DFT results

RuSi in Pm-3m, #221, F dopant on a Si site
functional: r2SCAN + defect scattering theory
remark: not checked against measurements; may not be converged with the cell's size
residual resistivity in the dilute limit: 15.9 μΩ cm per at.%